NH2/NH-terminated β-Si3N4(0001) with 6.0 NH2 nm⁻² and 6.0 NH nm⁻², C atom (bonded to 3 H and Al) of intact adsorbed AlMeCl2, adsorbed at an areal density of 0.67/nm² by r2SCAN ΔSCF on r2SCAN+rVV10 geometries (remark: its lab check passed, but had no case like this) => C 1s BE (vs. E_vac of the adsorbate-free surface, one-point calibration to experiment) 287.42 eV
In-Ga-O in the amorphous phase (In:Ga at. ratio 3:1), In atom (neighbours O at 2.02, 2.11, 2.12 and 2.18 Å; nearest metal Ga at 3.12 Å; 2.41 Å from the defect) at an O vacancy (charge +1; the missing O was bonded to 3 In; nearest metals In at 2.1 Å, In at 2.3 Å, In at 2.4 Å, In at 2.8 Å and Ga at 3.7 Å) by r²SCAN (remark: a learned potential made the glass; it may ionize in a larger cell; this form is never the stable one in HSE06) => local s spin magnetization inside the PAW sphere 0.014 electrons, p spin population ρp inside the atom's PAW sphere 0.007 electrons, d component of the site-projected spin magnetisation (PAW sphere) 0.003 electrons
amorphous MgSiO3 with one added Ru atom, net charge +1, mean of the cells by HSE06 on r2SCAN geometries (remark: not checked against measurements; a learned potential made the glass; a lower path may be missing) => Em for migration 10 Å away from the lowest-energy site 2.04 eV
amorphous SiO2 with 4.1 OH per nm², reaction O-H* + O-SiCl3* → (O)2SiCl2* + HCl (later ligand exchange; following O-H* + SiCl4 → O-SiCl3* + HCl; the grafted Si is bonded to one O of the surface), 1.45 nm² cell by HSE06-D3(BJ)//r2SCAN+rVV10 (remark: not checked against measurements; one patch of a glass that a learned potential made) => reaction energy with products at infinite separation 0.44 eV, reaction energy, final state = products on the surface before desorption 0.18 eV, desorption energy of the volatile product 0.26 eV
wurtzite GaN with Sc on 4.17% of the cation sites, stress-free, one quasi-random Ga46Sc2N48 cell, uniform polarization reversal through the layered hexagonal structure by LDA (remark: not checked against measurements) => transition-state energy for polarization switching, relative to the initial polar state 445.1 meV per formula unit, energy of the switched state relative to the initial state, with the dopant sites unchanged 0.0 meV per formula unit
bilayer of WSSe (Se-W-S from the bottom) on WSSe (S-W-Se from the bottom) in AbA BaB stacking, site order: bottom to top, uppercase = anion by rev-vdW-DF2 with spin-orbit coupling (remark: not checked against measurements) => K-point valence band edge referenced to the upper vacuum level -5.798 eV, contribution of layer 1 from the bottom to the valence band maximum 50 %, contribution of layer 2 from the bottom to the valence band maximum 50 %, E_CBM(0.55 Γ→K) − E_vac (top side) -4.531 eV, proportion of the conduction-band-edge state localised in layer 1 from the bottom 50 %, proportion of the conduction-band-edge state localised in layer 2 from the bottom 50 %
carbon [Fd-3m, No. 227], oxygen at a substitutional site, charge -1, spin 1/2, about Cs symmetry, nucleus: C with 4 C at 1.53 to 1.55 Å, 2.34 Å from the atom with the most spin by PBEsol on HSE06 geometries => ¹³C isotropic hyperfine parameter a_iso 14.1 MHz, dipolar ¹³C hyperfine coupling constant T (A∥ = a_iso + 2T) 1.71 MHz, site spin magnetisation (Voronoi-cell integration) 0.015 electrons
hydroxylated m-ZrO2(-111) surface (4.5 bridging OH/nm²), reaction C4H10O3P* + H2O → BuPO3H2 + OH* at a full inhibitor layer of butylphosphonic acid (bound by BuPO3H2 + OH* → PC4H10O3* + H2O; 4.5 per nm²), surface cell area 1.33 nm² by optB88-vdW//r2SCAN+rVV10 (remark: r2SCAN+rVV10 missed its lab check on layers' densities and losses; a higher saddle may lie on the way; the reference surface relaxed to a lower form) => transition-state energy relative to the adsorbed state 0.78 eV, transition-state energy relative to the separated reactants 0.34 eV